At the r2SCAN level, a (02-21) slab of La3ThRu6Os2 [R-3m, rhombohedral] (remark: on (02−21), next to Ru) shows a transition-state energy for splitting CH4 in r2SCAN of 0.03 eV.